## NaScCl4 (Pbcn, #60), temperature: 300, grain: 20, mass of: Sc, mass: 300.0
Boltzmann equation in r²SCAN, with Sc's mass set to 300 results
mean phonon thermal conductivity κph for 20 nm grains at 300 K from the Boltzmann transport equation with r2SCAN force constants and an altered mass for one atomic species: 0.43 W/m-K

## ZnGa4Sb4Te (R3m), temperature: 300, grain: 20, mass of: Zn, mass: 200.6
Boltzmann equation in r²SCAN+rVV10, with Zn's mass set to 200.6 results
mean phonon thermal conductivity κph for 20 nm grains at 300 K from the Boltzmann transport equation with r2SCAN force constants and an altered mass for one atomic species: 2.43 W/m-K

## stannite Cu2ZnSiTe4 (I-42m), temperature: 300, grain: 20, mass of: Te, mass: 31.0
Boltzmann equation in r²SCAN, with Te's mass set to 31 results
mean phonon thermal conductivity κph for 20 nm grains at 300 K from the Boltzmann transport equation with r2SCAN force constants and an altered mass for one atomic species: 1.53 W/m-K

## Ca2Hf7O16 (R-3, #148), temperature: 300, grain: 20, mass of: Ca, mass: 87.6
Boltzmann equation in r²SCAN, with Ca's mass set to 87.6 results
mean phonon thermal conductivity κph for 20 nm grains at 300 K from the Boltzmann transport equation with r2SCAN force constants and an altered mass for one atomic species: 2.11 W/m-K

## chalcopyrite MgGeP2, temperature: 300, grain: 20, mass of: Ge, mass: 118.7
Boltzmann equation in r²SCAN, with Ge's mass set to 118.7 results
mean phonon thermal conductivity κph for 20 nm grains at 300 K from the Boltzmann transport equation with r2SCAN force constants and an altered mass for one atomic species: 3.64 W/m-K

## CaGaGeH (P3m1, #156), temperature: 300, grain: 20, mass of: Ca, mass: 87.6
Boltzmann equation in r²SCAN+rVV10, with Ca's mass set to 87.6 results
mean phonon thermal conductivity κph for 20 nm grains at 300 K from the Boltzmann transport equation with r2SCAN force constants and an altered mass for one atomic species: 3.27 W/m-K

## Ca3Hf2O7 (Cmc21, #36), temperature: 300, grain: 20, mass of: Hf, mass: 118.7
Boltzmann equation in r²SCAN, with Hf's mass set to 118.7 results
mean phonon thermal conductivity κph for 20 nm grains at 300 K from the Boltzmann transport equation with r2SCAN force constants and an altered mass for one atomic species: 2.14 W/m-K

## TiGeO4 (I41md), temperature: 300, grain: 20, mass of: Ge, mass: 47.9
Boltzmann equation in r²SCAN, with Ge's mass set to 47.9 results
mean phonon thermal conductivity κph for 20 nm grains at 300 K from the Boltzmann transport equation with r2SCAN force constants and an altered mass for one atomic species: 4.94 W/m-K

## Ag2CdGeTe4 (I-4), temperature: 300, grain: 20, mass of: Ag, mass: 63.5
Boltzmann equation in r²SCAN+rVV10, with Ag's mass set to 63.5 results
mean phonon thermal conductivity κph for 20 nm grains at 300 K from the Boltzmann transport equation with r2SCAN force constants and an altered mass for one atomic species: 0.53 W/m-K

## Ga2Al2GeO8 (C2/m), temperature: 300, grain: 20, mass of: Ga, mass: 27.0
Boltzmann equation in r²SCAN, with Ga's mass set to 27 results
mean phonon thermal conductivity κph for 20 nm grains at 300 K from the Boltzmann transport equation with r2SCAN force constants and an altered mass for one atomic species: 8.23 W/m-K

## Ca6N3I2Br (P-3m1), temperature: 300, grain: 20, mass of: Ca, mass: 87.6
Boltzmann equation in r²SCAN, with Ca's mass set to 87.6 results
mean phonon thermal conductivity κph for 20 nm grains at 300 K from the Boltzmann transport equation with r2SCAN force constants and an altered mass for one atomic species: 2.14 W/m-K

## TiSn2O4 (P42/mbc), temperature: 300, grain: 20, mass of: Sn, mass: 300.0
Boltzmann equation in r²SCAN, with Sn's mass set to 300 results
mean phonon thermal conductivity κph for 20 nm grains at 300 K from the Boltzmann transport equation with r2SCAN force constants and an altered mass for one atomic species: 1.85 W/m-K

## InAl2F9 (P-3c1), temperature: 300, grain: 20, mass of: In, mass: 27.0
Boltzmann equation in r²SCAN, with In's mass set to 27 results
mean phonon thermal conductivity κph for 20 nm grains at 300 K from the Boltzmann transport equation with r2SCAN force constants and an altered mass for one atomic species: 3.88 W/m-K

## Tm3Sc2Al3O12 garnet, temperature: 300, grain: 20, mass of: Tm, mass: 87.6
Boltzmann equation in r²SCAN, with Tm's mass set to 87.6 results
mean phonon thermal conductivity κph for 20 nm grains at 300 K from the Boltzmann transport equation with r2SCAN force constants and an altered mass for one atomic species: 2.35 W/m-K

## CaMg2As2 (P-3m1), temperature: 300, grain: 20, mass of: Ca, mass: 87.6
Boltzmann equation in r²SCAN, with Ca's mass set to 87.6 results
mean phonon thermal conductivity κph for 20 nm grains at 300 K from the Boltzmann transport equation with r2SCAN force constants and an altered mass for one atomic species: 2.48 W/m-K

## wurtzite MgSe, temperature: 300, grain: 20, mass of: Mg, mass: 65.4
Boltzmann equation in r²SCAN, with Mg's mass set to 65.4 results
mean phonon thermal conductivity κph for 20 nm grains at 300 K from the Boltzmann transport equation with r2SCAN force constants and an altered mass for one atomic species: 4.37 W/m-K

## MgGe2O5 (Cmcm, #63), temperature: 300, grain: 20, mass of: Ge, mass: 118.7
Boltzmann equation in r²SCAN, with Ge's mass set to 118.7 results
mean phonon thermal conductivity κph for 20 nm grains at 300 K from the Boltzmann transport equation with r2SCAN force constants and an altered mass for one atomic species: 2.60 W/m-K

## chalcopyrite CuAlS2, temperature: 300, grain: 20, mass of: Cu, mass: 24.3
Boltzmann equation in r²SCAN, with Cu's mass set to 24.3 results
mean phonon thermal conductivity κph for 20 nm grains at 300 K from the Boltzmann transport equation with r2SCAN force constants and an altered mass for one atomic species: 2.90 W/m-K

## Ga2SiS (I-42d), temperature: 300, grain: 20, mass of: S, mass: 79.0
Boltzmann equation in r²SCAN, with S's mass set to 79 results
mean phonon thermal conductivity κph for 20 nm grains at 300 K from the Boltzmann transport equation with r2SCAN force constants and an altered mass for one atomic species: 2.99 W/m-K

## TmVO4 (I41/amd, #141), temperature: 300, grain: 20, mass of: Tm, mass: 60.4
Boltzmann equation in r²SCAN, with Tm's mass set to 60.4 results
mean phonon thermal conductivity κph for 20 nm grains at 300 K from the Boltzmann transport equation with r2SCAN force constants and an altered mass for one atomic species: 5.03 W/m-K

## orthorhombic CaSnO3, temperature: 300, grain: 20, mass of: Ca, mass: 87.6
Boltzmann equation in r²SCAN, with Ca's mass set to 87.6 results
mean phonon thermal conductivity κph for 20 nm grains at 300 K from the Boltzmann transport equation with r2SCAN force constants and an altered mass for one atomic species: 2.78 W/m-K

## Zn3BeO4 (I-42m, #121), temperature: 300, grain: 20, mass of: Be, mass: 65.4
Boltzmann equation in r²SCAN, with Be's mass set to 65.4 results
mean phonon thermal conductivity κph for 20 nm grains at 300 K from the Boltzmann transport equation with r2SCAN force constants and an altered mass for one atomic species: 6.23 W/m-K

## wolframite-type InTaO4, temperature: 300, grain: 20, mass of: Ta, mass: 49.0
Boltzmann equation in r²SCAN, with Ta's mass set to 49 results
mean phonon thermal conductivity κph for 20 nm grains at 300 K from the Boltzmann transport equation with r2SCAN force constants and an altered mass for one atomic species: 4.40 W/m-K

## Si2Se (Ama2), temperature: 300, grain: 20, mass of: Se, mass: 28.1
Boltzmann equation in r²SCAN, with Se's mass set to 28.1 results
mean phonon thermal conductivity κph for 20 nm grains at 300 K from the Boltzmann transport equation with r2SCAN force constants and an altered mass for one atomic species: 5.83 W/m-K

## ZnIn2GeAs4 (I-42m), temperature: 300, grain: 20, mass of: Zn, mass: 30.0
Boltzmann equation in r²SCAN+rVV10, with Zn's mass set to 30 results
mean phonon thermal conductivity κph for 20 nm grains at 300 K from the Boltzmann transport equation with r2SCAN force constants and an altered mass for one atomic species: 2.91 W/m-K

## corundum-type Rh2O3, temperature: 300, grain: 20, mass of: O, mass: 40.0
Boltzmann equation in r²SCAN, with O's mass set to 40 results
mean phonon thermal conductivity κph for 20 nm grains at 300 K from the Boltzmann transport equation with r2SCAN force constants and an altered mass for one atomic species: 11.37 W/m-K

## Sr6HfSe8 (Fm-3m), temperature: 300, grain: 20, mass of: Se, mass: 35.0
Boltzmann equation in r²SCAN, with Se's mass set to 35 results
mean phonon thermal conductivity κph for 20 nm grains at 300 K from the Boltzmann transport equation with r2SCAN force constants and an altered mass for one atomic species: 1.33 W/m-K

## Ag2BeSnS4 (I-4, #82), temperature: 300, grain: 20, mass of: Be, mass: 112.0
Boltzmann equation in r²SCAN, with Be's mass set to 112 results
mean phonon thermal conductivity κph for 20 nm grains at 300 K from the Boltzmann transport equation with r2SCAN force constants and an altered mass for one atomic species: 0.65 W/m-K